Calculated properties

the reaction MoO₂Cl₂* + H* → MoO₂Cl* + HCl* on the Mo(111) surface was studied in r²SCAN+rVV10//rev-vdW-DF2 (remark: the same calculation in rev-vdW-DF2 missed its lab check; probably too high; only an estimate, as no saddle converged; a reactant or product has no intact minimum), where its transition-state energy relative to the separately adsorbed reactants equals 2.88 eV.
Within RPBE//rev-vdW-DF2, the reaction H2* + F* → HF* + H* on Ru(0001) precovered with 5.9 I per nm² (1.02 nm² of surface per periodic cell) (remark: the barrier may be too high, as the path starts above the reactants' lowest state) is found to have a transition-state energy relative to the separately adsorbed reactants of 0.91 eV, an activation barrier for the back reaction starting from separately adsorbed products of 0.79 eV and a change in apparent activation energy relative to the clean surface, both measured from the gas phase of 0.63 eV.
the Langmuir–Hinshelwood reaction between C₆H₆* and O* giving cyclo[CCHCHCHCHCH]* and OH* on Rh(211) was studied in RPBE//rev-vdW-DF2, where its transition-state energy relative to the separately adsorbed reactants equals 1.75 eV.